Zr2HF [P-4m2] (P = 6 GPa) was studied in PBEsol, where its D(E) averaged from about 0.2 eV below to about 0.2 eV above EF equals 0.435 states/eV per atom and its ⟨vF⟩ equals 3.379 10⁵ m/s.
ordered Ge0.25Si0.75O2 [Immm] ((010) in-plane biaxial strain of +1.5%) was studied in PET-OMat-S (machine-learned potential), where its volume equals 8.7 Å³/atom.